- Mn2Lu (Cmcm): r²SCAN enthalpy of formation -0.11 eV per atom
- Co3UB2 (P6/mmm): PBE enthalpy of formation -0.44 eV per atom
- Lu4N2S3 (C2/m): r²SCAN enthalpy of formation -2.20 eV per atom
- TlHoTe2 (R-3m): PBE enthalpy of formation -1.05 eV per atom
- clinopyroxene MnNaGe2O6: r²SCAN+rVV10 enthalpy of formation -1.99 eV per atom
- RbIrF4 (C2/c): r²SCAN enthalpy of formation -2.09 eV per atom
- GdLiSiSe4 (Pnma): r²SCAN enthalpy of formation -1.29 eV per atom
- RhMnKS3 (R-3m): r²SCAN enthalpy of formation -1.00 eV per atom